{"formula": "the gas-phase reaction Co(Me-amd)2 → CoH(Me-amd) + CH3NC(CH3)NCH2", "case": "Me-amd: N,N'-dimethylacetamidinate", "xc": "PBE0-D3(BJ)", "remark": "not checked against measurements; a ground state's spin is unsure", "reaction enthalpy at 298 K [kJ/mol]": 273.3, "reaction entropy at 298 K and 1 bar [J/(mol K)]": 187}